Q: What does ωB97M-V//ωB97X-D3(BJ) give for gaseous Ru(CO)2(CNMe) (name: dicarbonyl(methyl isocyanide)ruthenium)?
A: The energy of the relaxed cation relative to the cation at the neutral geometry is -0.22 eV and the energy change on structural relaxation of the anion after vertical electron attachment is -0.32 eV.

Q: What does a collision-limit estimate on r²SCAN-D4//PBE0-D3(BJ) give for the gas-phase reaction SiMe3(OH) → SiMe3 + OH (remark: not checked against measurements)?
A: The log10 of the upper-bound first-order rate constant (s⁻¹) in the high-pressure limit at 200 °C is -39.8, the log10 of the upper-bound first-order rate constant (s⁻¹) in the high-pressure limit at 300 °C is -29.7 and the log10 of the upper-bound first-order rate constant (s⁻¹) in the high-pressure limit at 400 °C is -22.7.

Q: What does HSE06 on r²SCAN geometries give for an O atom (bonded to 1 In and 4 Zn at 1.94 to 2.36 Å) in amorphous In-Zn oxide (In:Zn = 1:1) (defect-free, quenched sample 3) (remark: such values missed their lab check; a learned potential made the glass)?
A: The oxygen-17 quadrupolar coupling C_Q is 3.10 MHz.

Q: What does DFT (PBEsol) give for Mo(110) under 3% of biaxial tension?
A: The workfunction is 4.60 eV.

Task: estimate the DFT (r2SCAN) result for an O atom (bonded to 2 In and 1 Ga; 3.51 Å from the defect) at an O vacancy (charge 0; the missing O was bonded to 2 In and 1 Zn; nearest metals In at 1.7 Å, In at 2.0 Å, Zn at 2.6 Å, Ga at 3.4 Å and Ga at 3.7 Å) in amorphous InGaZnO4 (remark: not checked against measurements; a learned potential made the glass; with the core hole its sign may differ).
Answer: initial-state contribution to the O 1s binding energy shift from the average over O atoms in the defect-free film -0.46 eV and initial-state O 1s core-level binding energy shift relative to the same atom in the defect-free structure 0.04 eV

Q: What does B2GP-PLYP-D3(BJ)//ωB97X-D3(BJ) give for the gas-phase ion-pair formation e⁻ + Pd(hfac)2 → Pd(hfac)⁺ + hfac⁻ + e⁻ (hfac: hexafluoroacetylacetonato) (remark: not checked against measurements)?
A: The 0 K thermochemical threshold energy is 8.33 eV.

Task: estimate the LAK + Boltzmann transport with a constant relaxation time result for BaBi₃ in Pm3̄m, #221 (r2SCAN-relaxed structure) (remark: the same calculation in r2SCAN missed its lab check on Hall coefficients for a constant mean free path; without dispersion, so weakly bound layers or chains may lie too far apart; the lattice has imaginary phonons at 295 K in one or more functionals).
Answer: low-field Hall coefficient R0 at T = 295 K 1.32 ×10⁻¹⁰ m³/C

Task: estimate the PBEsol ΔSCF on r²SCAN+rVV10 geometries result for a Cl atom (bonded to Al, and to Ir of the surface) of intact adsorbed AlMe2Cl on bare Ir(111) (coverage 0.98 per nm²) (remark: its lab check passed, but had no case like this; partly dissociated, with a bond stretched by over 18%).
Answer: Fermi-referenced Cl 2p3/2 XPS binding energy calibrated to a single measured peak 198.53 eV

Q: What does PBE0-D3(BJ)//ωB97X-D3(BJ) give for the gas-phase dissociative electron attachment e⁻ + AlCl2(Me-amd) → AlCl(Me-amd) + Cl⁻ (Me-amd: N,N'-dimethylacetamidinato) (remark: not checked against measurements)?
A: The 0 K thermochemical threshold energy is 1.70 eV.

Q: What does HSE06-D3(BJ)//r²SCAN+rVV10 with a ωB97M-V cluster correction give for the reaction SiCl2(g) + H* → SiHCl2* (insertion in a surface bond) at a surface C atom on H-covered 4H-SiC(000-1) (0.98 nm² cell) (remark: not checked against measurements)?
A: The forward reaction barrier from the adsorbed state is 2.07 eV, the transition state energy with respect to the isolated reactants is 1.64 eV, the activation energy for the back reaction is 3.73 eV and the maximum uphill energy along the reaction pathway, from any state to any later one is 2.07 eV.

Q: What does DFT (r2SCAN) give for B on Si's site next to P on Si's site in alpha-quartz SiO2 in P3221 (charge +1, C1 symmetry, atom: the defect's P, with 4 O as neighbours)?
A: The Einstein wavenumber ν̃_E in the stiffest direction with the remaining atoms held fixed is 794 cm^-1, the Einstein wavenumber along the intermediate principal axis (all other atoms fixed) is 752 cm^-1 and the lowest vibrational wavenumber from the single-atom partial Hessian (all other atoms frozen) is 720 cm^-1.

Q: What does DFT (r2SCAN) give for a Mo atom (bonded to 1 O at 2.41 Å and 10 Mo at 2.60 to 3.25 Å; in the electrode's outer plane) in a stack of metal-insulator-metal structure with Mo(110) electrodes and an amorphous Al₂O₃ dielectric (remark: one small model of the interface; the stack has a lower, rebuilt form)?
A: The Bader partial charge q of molybdenum (ground state) is 0.20 e.

Task: estimate the hybrid DFT (HSE06) result for Gaᵢ diffusion in rutile GeO₂ (path: the lowest for long-range travel along one line, charge +3) (remark: not checked against measurements).
Answer: E_mig 0.40 eV

Task: estimate the DFT (r2SCAN) result for a Sb dopant on a Zr site in cubic ZrN (remark: not checked against measurements).
Answer: triply degenerate eigenvalue of the elastic dipole tensor (> 0 for dilatation of the crystal) 8.9 eV

Q: What does rev-vdW-DF2//r²SCAN+rVV10 give for butanethiol adsorbed on H-terminated Ru(0001) with one H atom in every fcc hollow (lateral cell area: 1.01 nm²) (remark: not checked against measurements)?
A: The non-dissociative adsorption energy (negative if bound) is -0.56 eV.

Q: What does PBE0-D3(BJ)/SMD//B3LYP-D4 give for the reaction CH₃C(O)OOH + Si(GeH₃)₂(SiH₃)(SiH₂OH) → CH₃COOH + Si(GeH₃)₂(SiH₃)(OSiH₂OH) in aqueous solution (undissociated solutes at 1 mol L⁻¹ in pure water, no explicit solvent molecules) (remark: checked against only a few measurements)?
A: The G(products) − G(reactants) at 25 °C is -475.4 kJ mol⁻¹.

Q: What does ωB97M-V//ωB97X-D3(BJ) give for gaseous VCl3(OEt) (name: trichloro(ethoxo)vanadium) (remark: not checked against measurements; far from the other functionals)?
A: The vertical detachment energy of the anion is 4.01 eV.

Q: What does RPBE//r²SCAN+rVV10 give for the reaction OH(surface) + HBr(g) → Br(surface) + H2O(g) on rearranged hydroxylated hexagonal La₂O₃(0001) surface with OH groups, after substitution of Br for 2.5 OH per nm² (lateral cell area of 1.20 nm²) (remark: not checked against measurements; a rebuilt layer, which a real surface needn't reach)?
A: The coverage-averaged reaction energy, 0 → this coverage is -0.95 eV and the avg. reaction energy, initial coverage 0.8 nm⁻², final coverage as stated is -0.85 eV.

Task: estimate the DFT (r2SCAN) result for an Ir dopant on a Hf site in monoclinic HfO₂ (total magnetic moment 1 μB for q = -4 and 0 μB for q = -5, metastable configuration at q = -5) (remark: one charge is never the lowest (negative U); an unsure charge correction; such energies were too low in their lab check).
Answer: Franck-Condon photoionization energy for electron release from charge -5 1.42 eV

Task: estimate the scalar-relativistic CCSD(T) result for an isolated neutral Mo–Pt atom pair (collision treated classically, repulsive wall only, lowest state found, as a function of relative translational energy) (remark: not checked against measurements).
Answer: σm at 100 eV 4.95 Å², σm at 300 eV 3.34 Å², σm at 1000 eV 1.99 Å² and σm at 3000 eV 1.12 Å²

Task: estimate the DFT (r2SCAN) result for Co migration by the interstitial mechanism in W in Pm-3n (remark: not checked against measurements).
Answer: solution energy at the highest saddle point, relative to bulk Co 5.54 eV

Task: estimate the DFT (PBEsol) result for interstitial F in zinc-blende InAs in F-43m (charge -1).
Answer: interatomic separation r(F-In) for the 3 In atoms closest to F 2.45 Å, F–In distance (4th nearest In atom) 2.47 Å and interatomic separation r(F-As) for the 6 As atoms closest to F 3.14 Å

Task: estimate the DFT-LDA result for Pca2₁ Hf₀.₅Zr₀.₅O₂ with 9.38% Be on cation sites, compensated by vacancies on 4.69% of O sites (stress-free, Zr₁₅Hf₁₄Be₃O₆₁ SQS supercell, one configuration).
Answer: mean strain-clamped static permittivity, electronic plus ionic 21.2, long-axis (a) static dielectric constant, strain-clamped 19.7, static relative permittivity εr along the b axis at constant strain 21.5 and polar-axis (c) static dielectric constant, strain-clamped 22.3

Q: What does a collision-limit estimate on ωB97M-V//PBE0-D3(BJ) give for the gas-phase reaction ZrF2Cl2 → ZrFCl2 + F (remark: not checked against measurements)?
A: The log10 of the upper-bound first-order rate constant (s⁻¹) in the high-pressure limit at 200 °C is -52.9, the log10 of the upper-bound first-order rate constant (s⁻¹) in the high-pressure limit at 300 °C is -40.7 and the log10 of the upper-bound first-order rate constant (s⁻¹) in the high-pressure limit at 400 °C is -32.1.